Computed values

In$_{2}$Ga$_{2}$AlP$_{5}$ (space group #160) by SevenNet-l3i5 (machine-learned potential) (remark: without LO-TO splitting) => top zone-centre optical mode 397 cm-1
GaAlNP (space group #156) by PBEsol (remark: without LO-TO splitting) => top zone-centre optical mode 668 cm-1
PtPdSi (space group #119) by PBEsol (remark: without LO-TO splitting) => top zone-centre optical mode 335 cm-1
IrCo (space group #12) by PBEsol (remark: without LO-TO splitting) => top zone-centre optical mode 253 cm-1